DFT results

Compound	Symmetry	Case	Theory	Remark	Result
tungsten sulfide selenide (WSeS)	P-3m1, no. 164	neutral missing tungsten atom (V_W) (next to 6 S), supercell size: 36 atoms	GFN1-xTB (tight binding)	doubtful: it relaxed to a cell whose proportions differ from the given one's by over 8%	calculated gap between filled and empty levels 0.055 eV
As2 Ga4 In3 P5	Cm, no. 8	neutral arsenic antisite on the gallium site (As_Ga) (site 2 of 4), supercell size: 28 atoms	DFT-PBE	-	calculated gap between filled and empty levels 0.038 eV
TiRuIrAl	P4mm	-	DFT-PBE	-	calculated gap between filled and empty levels 0.000 eV
yttrium scandium indium nitride (Y2Sc2InN5)	I4/mmm, no. 139	-	DFT-PBEsol	-	calculated gap between filled and empty levels 0.182 eV
C2 Te1 Zn5	P31m, no. 157	neutral tellurium antisite on the carbon site (Te_C), -2% biaxial strain in the (0001) plane of the ordered structure, 24-atom supercell	hybrid DFT (HSE06)	-	calculated gap between filled and empty levels 0.000 eV
pyrochlore indium digermanate	-	neutral copper in an interstitial position (Cu_i), supercell size: 44 atoms	DFT-PBE	-	calculated gap between filled and empty levels 0.000 eV
Ca3Cu8 intermetallic	Im-3m, no. 229	cadmium-for-copper substitution (Cd_Cu) (6-fold site), x_Cd = 6.25%	PBEsol+D3(BJ)	-	calculated gap between filled and empty levels 0.000 eV
ordered Hg0.5Zn0.5Te	P3m1, no. 156	-	PBE+D3(BJ)	-	calculated gap between filled and empty levels 0.000 eV
calcium tin hydride (Ca3SnH2)	Cmcm, no. 63	neutral missing tin atom (V_Sn), supercell size: 24 atoms	DFT-PBEsol	doubtful: the moment doesn't fit the electron count, so bands are partly filled on this k-mesh	calculated gap between filled and empty levels 0.000 eV
Hf2TiS3Se3	P3m1	As substituting for S (site 3 of 3), 16.7% As	HSEsol	doubtful: the moment doesn't fit the electron count, so bands are partly filled on this k-mesh	calculated gap between filled and empty levels 0.000 eV; net spin moment of the cell 0.629 μB; largest spin moment on one atom 0.188 μB
ordered Ge0.875Si0.125	C2/m, no. 12	antimony-for-germanium substitution (Sb_Ge) (site 3 of 5), x_Sb = 3.57%	DFT-PBE	-	calculated gap between filled and empty levels 0.000 eV
ordered GeS0.5Te0.5	Pm, no. 6	aluminum-for-germanium substitution (Al_Ge) (2-fold site), at a (001) biaxial strain of +0.8% (ordered structure's axes), site fraction 1/16	DFT-PBE	doubtful: the moment doesn't fit the electron count, so bands are partly filled on this k-mesh	calculated gap between filled and empty levels 0.000 eV